DFT results

Calculations on a dilute solid solution of platinum in CoRu3 (space group P-6m2) with r2SCAN (remark: it replaces Co) yield an enthalpy of solution at saturation of -0.17 eV, a change in volume on solute incorporation of 4.7 Å³ per solute atom and a solute magnetic moment of 0.1 μB. Calculations on a dilute solid solution of nickel in L10 MnPt with r2SCAN (remark: it replaces Pt) yield an enthalpy of solution at saturation of -0.15 eV and a change in volume on solute incorporation of -4.6 Å³ per solute atom.